| crystal | space group | theory | net magnetization [μB/atom] |
|---|---|---|---|
| TiNF | Imma | r2SCAN+rVV10 | 0.00 |
| MoSiO4 | P-1 | r²SCAN | 0.00 |
| NbLiNa$_{2}$S$_{4}$ | I$\bar{4}$ | r2SCAN+rVV10 | 0.00 |
| SnAuLi$_{2}$ | F$\bar{4}$3m | r²SCAN | 0.00 |
| ScSb | P63/mmc | r²SCAN | 0.00 |
| InTlLi$_{2}$ | Fm$\bar{3}$m | r²SCAN | 0.00 |
| Ir$_{3}$Zr$_{5}$N | I4/mcm | r²SCAN | 0.00 |
| Cu2ZnZrTe4 | P-42m | r²SCAN | 0.00 |
| Sn$_{2}$Ag$_{2}$K | I4/mmm | GGA-PBEsol | 0.00 |
| RaZnCl4 | I41/a | r2SCAN+rVV10 | 0.00 |
| Mo$_{3}$Mg$_{2}$C | P4$_{1}$32 | GGA-PBEsol | 0.00 |
| GaYH$_{2}$ | Cmcm | r²SCAN | 0.00 |
| NaHgF3 | P42/mmc | r²SCAN | 0.00 |
| Ac$_{2}$PI | R$\bar{3}$m | DFT-LDA | 0.00 |
| BiSeCl | C2/m | r2SCAN+D4 | 0.00 |
| B1 BaO | - | HSE | 0.00 |